Calculations on hcp Y (at p = 4 GPa) with PBEsol yield a ΔV/V0 of -8.278 %.
With PBEsol, we obtain for shandite-type Ni3Sn2S2 (at p = 2.5 GPa) a ΔV/V0 of -2.658 %.
With PBEsol, we obtain for CdCN2 (R-3m) (at 5 GPa) a ΔV/V0 of -4.834 %.
With PBEsol, we obtain for alpha-quartz SiO2 (#152) (at p = 2 GPa) a ΔV/V0 of -5.380 %.
With PBEsol, we obtain for GaAlN2 (#123) (at p = 5 GPa) a ΔV/V0 of -1.918 %.
Calculations on GaBP2 (#115) (at p = 3 GPa) with PBEsol yield a ΔV/V0 of -2.406 %.
Calculations on AlB2-type YB2 (P6/mmm) (at 4 GPa) with PBEsol yield a ΔV/V0 of -2.195 %.
With rev-vdW-DF2, we obtain for BN (#187) (at p = 6 GPa) a ΔV/V0 of -10.37 %.
With PBEsol, we obtain for hexagonal MoP (at p = 8 GPa) a ΔV/V0 of -3.146 %.
With PBEsol, we obtain for AlH3 (R-3c) (at 10 GPa) a ΔV/V0 of -16.16 %.
Calculations on hexagonal close-packed La (at p = 2 GPa) with r²SCAN yield a ΔV/V0 of -7.368 %.
Calculations on Ruddlesden-Popper Sr2TiO4 (I4/mmm) (at 4 GPa) with PBEsol yield a ΔV/V0 of -2.668 %.